Computed values

- CsCdTlP₂ (C2/m): WC (remark: doubtful: it includes the strain energy of another functional's geometry) E_f -0.18 eV atom⁻¹
- Fe₂PdNi₅ (Pbam): PBEsol largest Fe–ligand distance in the first coordination shell 2.611 Å
- Ti₂TaVGe₂ (Immm): MACE-MPA-0 (machine-learned potential) average volume per atom 16.1 A^3/atom
- RbInBiH (R3m): PBEsol GH 10.92 GPa, modulus of elasticity (Hill average) 27.78 GPa, second-order elastic constant C11 43.87 GPa, second-order elastic constant C12 20.66 GPa, second-order elastic constant C13 8.20 GPa, second-order elastic constant C33 28.99 GPa
- CH₇N₇O₄ (Pc): LDA (remark: doubtful) mh* (harmonic average over directions) 5.551 m₀
- BaZn₂Bi₂ (I4/mmm), +0.5% uniaxial strain along [110]: r2SCAN (remark: doubtful: the k-mesh, or the interpolation on it, may be too coarse) E_strain 0.012 meV per atom, uniaxial stress (tension positive) 0.032 GPa
- Sc5Ag4Sn (P4/mmm), on the lattice of Sc5Ag4Al: PET-OMat-S (machine-learned potential) bulk modulus B0 88 GPa
- CuInBr4 (I-4): HSE06 bulk modulus B0 4 GPa